DFT results

compound  space group  functional  ⟨d⟩ from the Tl site to its 4 NNs [Å]
AlTlPAs  No. 8  HSE06  2.632